Si dangling bond (backed by two Si and one O) with added F near the interface of Al-doped HfO2/SiO2 on Si(001), 0.6 Å inside the Si from interface 1, where its top (001) surface meets SiO2; HISS (remark: one site in one model; shallow levels aren't counted; a lower structure may be missing); thermodynamically stable charge state across the entire band gap of Si 0.00 e